compound; space group; system; method; remark; result
tetragonal Bi3In5; I4/mcm, No. 140; -0.75% uniaxial strain along [110]; SevenNet-0 (machine-learned potential); -; "energy relative to the unstrained cell 0.044 meV/atom; uniaxial stress, positive in tension -0.055 GPa"
Fe3NiN; Pm-3m; +1.5% uniaxial strain along [110]; BLYP; doubtful: it includes the strain energy of another functional's geometry; energy relative to the unstrained cell -4.103 meV/atom